## N2O on Ru(0001) with 5.9 preadsorbed CH3 per nm², surface cell area 1.02 nm²
optB88-vdW//rev-vdW-DF2 results
remark: the same calculation in rev-vdW-DF2 missed its lab check on clean surfaces
adsorption energy ΔE_ads (exothermic negative): -1.32 eV

## NO on Ir(111) with 2.9 preadsorbed PF3 per nm², surface cell area 1.03 nm²
r2SCAN+rVV10//rev-vdW-DF2 results
remark: the same calculation in rev-vdW-DF2 missed its lab check on clean surfaces
adsorption energy ΔE_ads (exothermic negative): -2.22 eV
shift in adsorption energy vs. the clean surface (positive if weaker): 0.05 eV

## (CH3)2NNH2 on Rh(111) with 9.9 preadsorbed CO per nm², surface cell area 1.01 nm²
rev-vdW-DF2 results
remark: this method missed its lab check on clean surfaces
adsorption energy ΔE_ads (exothermic negative): -1.75 eV
shift in adsorption energy vs. the clean surface (positive if weaker): -0.05 eV

## AlH2(iPr-amd) adsorbed on Al-terminated NiAl(100), iPr-amd: N,N'-diisopropylacetamidinate
rev-vdW-DF2 results
remark: this method missed its lab check; some starts fell apart, so it may be short-lived
adsorption energy ΔE_ads (exothermic negative): -3.05 eV
E_f (vs. Al(s), CH4(g), NH3(g), H2(g)): 3.17 eV

## MoCp2Cl2 adsorbed on Mo(110) precovered with 9.1 O per nm², 1.75 nm² cell
rev-vdW-DF2 results
remark: this method missed its lab check on clean surfaces
adsorption energy ΔE_ads (exothermic negative): -2.53 eV

## hexafluoroacetylacetone (enol) adsorbed on fluorinated anatase TiO2(101), with 5.2 terminal F and 5.2 bridging F per nm², coverage 0.86 per nm², intact
HSE06-D3//r2SCAN+rVV10 results
remark: not checked against measurements
adsorbate binding energy E_b (more negative = stronger binding): -0.50 eV